DFT-r2SCAN gives Ca₂Ni₄RuGe₃ (space group P4̄m2) a Ru quadrupolar coupling constant C_Q (absolute value) of 23.4 MHz and a highest nuclear quadrupole resonance frequency of ruthenium of 7.02 MHz.